Simulation summary

Q: What does r2SCAN+rVV10 with HSE06 band edges give for a Pd-for-Cd substitution in cubic Mg3CdTe4 (space group P-43m) (an ordered alloy)?
A: The zero-phonon line for hole capture in charge state -1 is 1.43 eV, the dFC (hole capture, initial charge state -1) is 0.25 eV, the mean phonon energy Eph for capture of a hole by the -1 charge state is 23 meV, the lower limit of the Huang-Rhys parameter for hole capture at q = -1 is 11.0, the classical activation barrier to radiationless hole capture at a centre of charge -1 is 1.39 eV and the emission bandwidth at 300 K for hole capture by a center of charge -1 is 0.28 eV.

Task: estimate the HSE06 result for Zr on Mg's site in MgZnSe2 (space group P-4m2) (an ordered alloy).
Answer: zero-phonon line for hole capture in charge state +1 1.53 eV, dFC (hole capture, initial charge state +1) 0.40 eV, mean phonon energy Eph for capture of a hole by the +1 charge state 26 meV, lower limit of the Huang-Rhys parameter for hole capture at q = +1 15.3, classical activation barrier to radiationless hole capture at a centre of charge +1 0.80 eV and vertical emission energy for radiative hole capture by the +1 state 1.13 eV

Task: estimate the HSE06 result for a K-for-Dy substitution in cubic dysprosium(III) oxide (Dy2O3) (space group Ia-3) (on the 8a site with 6 O neighbours at a mean 2.28 Å) (remark: a charge may not be stable).
Answer: zero-phonon line (ZPL) for electron capture at q = -1 4.40 eV, relaxation energy for electron capture in charge state -1 1.18 eV, mean phonon energy Eph for capture of an electron by the -1 charge state 45 meV, S (Huang–Rhys, lower bound) for e⁻ capture at q = -1 26.2, classical barrier for electron capture by multiphonon emission at a center of charge -1 2.20 eV and emission peak energy for radiative electron capture in charge state -1 3.22 eV

Q: What does r2SCAN with HSE06 band edges give for a Se-for-F substitution in rhombohedral yttrium oxide fluoride (remark: this method missed its lab check on levels)?
A: The zero-phonon line (ZPL) for electron capture at q = 0 is 4.17 eV, the relaxation energy for electron capture in charge state 0 is 1.21 eV, the mean phonon energy Eph for capture of an electron by the 0 charge state is 52 meV, the S (Huang–Rhys, lower bound) for e⁻ capture at q = 0 is 23.1, the classical barrier for electron capture by multiphonon emission at a center of charge 0 is 1.82 eV and the free-to-bound emission linewidth at 300 K (electron capture in charge state 0) is 0.68 eV.

Task: estimate the HSE06 result for an O-for-P substitution in cubic GaAl3P4 (space group P-43m) (an ordered alloy) (remark: a charge may not be stable; this method missed its lab check on levels).
Answer: zero-phonon line for hole capture in charge state 0 1.65 eV, dFC (hole capture, initial charge state 0) 0.55 eV, mean phonon energy Eph for capture of a hole by the 0 charge state 33 meV, lower limit of the Huang-Rhys parameter for hole capture at q = 0 16.5, classical activation barrier to radiationless hole capture at a centre of charge 0 0.55 eV and vertical emission energy for radiative hole capture by the 0 state 1.10 eV

Q: What does HSE06 give for a Na-for-Al substitution in monoclinic Al7BN8 (space group Cm) (an ordered alloy, on the 4b site with 4 N neighbours at a mean 1.90 Å) (remark: a lower state may be missing)?
A: The zero-phonon line (ZPL) for electron capture at q = -1 is 3.23 eV, the relaxation energy for electron capture in charge state -1 is 0.81 eV, the mean phonon energy Eph for capture of an electron by the -1 charge state is 81 meV, the S (Huang–Rhys, lower bound) for e⁻ capture at q = -1 is 10.0, the classical barrier for electron capture by multiphonon emission at a center of charge -1 is 1.80 eV and the emission peak energy for radiative electron capture in charge state -1 is 2.42 eV.

Q: What does DD-RSH-CAM give for a Cd-for-Al substitution in monoclinic ScAl7N8 (space group Cm) (an ordered alloy, on the 2a site with 4 N neighbours at a mean 1.91 Å) (remark: this method missed its lab check on levels)?
A: The zero-phonon line (ZPL) for electron capture at q = 0 is 4.59 eV, the relaxation energy for electron capture in charge state 0 is 0.57 eV, the mean phonon energy Eph for capture of an electron by the 0 charge state is 75 meV, the S (Huang–Rhys, lower bound) for e⁻ capture at q = 0 is 7.7, the classical barrier for electron capture by multiphonon emission at a center of charge 0 is 7.01 eV and the emission peak energy for radiative electron capture in charge state 0 is 4.02 eV.

Q: What does r2SCAN with HSE06 band edges give for a Pd-for-Hf substitution in hafnium zirconate (HfZrO4) (space group P-1) (an ordered alloy) (remark: a charge may not be stable)?
A: The zero-phonon line (ZPL) for electron capture at q = -1 is 2.84 eV, the relaxation energy for electron capture in charge state -1 is 1.84 eV, the mean phonon energy Eph for capture of an electron by the -1 charge state is 40 meV, the classical barrier for electron capture by multiphonon emission at a center of charge -1 is 0.14 eV and the free-to-bound emission linewidth at 300 K (electron capture in charge state -1) is 0.79 eV.

Q: What does DD-RSH-CAM give for an Ag-for-Zn substitution in cubic MgZn7Se8 (space group F-43m) (an ordered alloy, on the 4b site with 4 Se neighbours at a mean 2.47 Å) (remark: this method missed its lab check on levels)?
A: The zero-phonon line (ZPL) for electron capture at q = 0 is 2.41 eV, the relaxation energy for electron capture in charge state 0 is 0.19 eV, the mean phonon energy Eph for capture of an electron by the 0 charge state is 24 meV, the S (Huang–Rhys, lower bound) for e⁻ capture at q = 0 is 7.9, the classical barrier for electron capture by multiphonon emission at a center of charge 0 is 6.54 eV and the emission peak energy for radiative electron capture in charge state 0 is 2.22 eV.

Q: What does r2SCAN with HSE06 band edges + a polaron self-interaction correction give for B on Ga's site in GaAl7N8 (space group Cm) (an ordered alloy)?
A: The zero-phonon line (ZPL) for electron capture at q = +1 is 4.43 eV, the relaxation energy for electron capture in charge state +1 is 1.30 eV, the mean phonon energy Eph for capture of an electron by the +1 charge state is 58 meV, the S (Huang–Rhys, lower bound) for e⁻ capture at q = +1 is 22.4, the classical barrier for electron capture by multiphonon emission at a center of charge +1 is 1.89 eV and the free-to-bound emission linewidth at 300 K (electron capture in charge state +1) is 0.72 eV.

Task: estimate the r2SCAN with HSE06 band edges result for a Pb-for-Mg substitution in magnesium aluminum oxide spinel (space group Fd-3m).
Answer: zero-phonon line (ZPL) for electron capture at q = +1 3.79 eV, relaxation energy for electron capture in charge state +1 1.01 eV, mean phonon energy Eph for capture of an electron by the +1 charge state 91 meV, S (Huang–Rhys, lower bound) for e⁻ capture at q = +1 11.0, classical barrier for electron capture by multiphonon emission at a center of charge +1 1.92 eV and free-to-bound emission linewidth at 300 K (electron capture in charge state +1) 0.73 eV

Task: estimate the HSE06 result for an Ir-for-Ga substitution in tetragonal GaAlSb2 (space group P-4m2) (an ordered alloy) (remark: a lower state may be missing).
Answer: zero-phonon line for hole capture in charge state -1 0.70 eV, dFC (hole capture, initial charge state -1) 0.18 eV, mean phonon energy Eph for capture of a hole by the -1 charge state 18 meV, classical activation barrier to radiationless hole capture at a centre of charge -1 0.39 eV, vertical emission energy for radiative hole capture by the -1 state 0.53 eV and emission bandwidth at 300 K for hole capture by a center of charge -1 0.23 eV

Q: What does r2SCAN with HSE06 band edges give for Au on Bi's site in Aurivillius-phase SrBi2Ta2O9 (space group Cmc21)?
A: The zero-phonon line for hole capture in charge state -2 is 2.41 eV, the dFC (hole capture, initial charge state -2) is 1.44 eV and the classical activation barrier to radiationless hole capture at a centre of charge -2 is 0.16 eV.

Q: What does r2SCAN with HSE06 band edges give for interstitial N in Ga3AlP4 (space group P-43m) (an ordered alloy) (remark: a lower state may be missing)?
A: The zero-phonon line for hole capture in charge state -1 is 1.27 eV, the dFC (hole capture, initial charge state -1) is 0.44 eV, the mean phonon energy Eph for capture of a hole by the -1 charge state is 49 meV, the lower limit of the Huang-Rhys parameter for hole capture at q = -1 is 9.0, the classical activation barrier to radiationless hole capture at a centre of charge -1 is 0.39 eV and the emission bandwidth at 300 K for hole capture by a center of charge -1 is 0.40 eV.

Task: estimate the HSE06 result for a Nb-for-Al substitution in cubic InAl3As4 (space group P-43m) (an ordered alloy).
Answer: zero-phonon line (ZPL) for electron capture at q = +1 1.43 eV, relaxation energy for electron capture in charge state +1 0.15 eV, mean phonon energy Eph for capture of an electron by the +1 charge state 29 meV, S (Huang–Rhys, lower bound) for e⁻ capture at q = +1 5.2, classical barrier for electron capture by multiphonon emission at a center of charge +1 2.72 eV and emission peak energy for radiative electron capture in charge state +1 1.28 eV

Task: estimate the DD-RSH-CAM result for a Cr-for-Zn substitution in zinc-blende ZnS (remark: this method missed its lab check on levels).
Answer: zero-phonon line (ZPL) for electron capture at q = +1 3.10 eV, relaxation energy for electron capture in charge state +1 0.52 eV, mean phonon energy Eph for capture of an electron by the +1 charge state 38 meV, S (Huang–Rhys, lower bound) for e⁻ capture at q = +1 13.8, classical barrier for electron capture by multiphonon emission at a center of charge +1 3.23 eV and emission peak energy for radiative electron capture in charge state +1 2.59 eV